1. rhombohedral LiAsF₆ (lithium hexafluoroarsenate(V)) (R-3), under biaxial strain of +0.8% in the (0001) plane: r²SCAN (remark: doubtful: two programs disagree under PBEsol) volume 11.4 Å³/atom